DFT results

Crystal  System  Functional  Remark  d(Rh–C) at the transition state for the bond being cleaved [Å]  ν_imag of the transition state (magnitude, slab frozen) [cm-1]  net QTAIM charge on the adsorbate in the transition state [e]  ZPVE correction to the forward barrier height [eV]
the reaction Rh(CH2CHCH2)(CO)2* → Rh(CO)2* + CH2CHCH2* on Si-terminated MnP-type RhSi(011) (axes b < a < c) precovered with 20.2 Rh per nm²  1.58 nm² cell  rev-vdW-DF2  the surface itself rearranges  2.38  76  -0.44  -0.03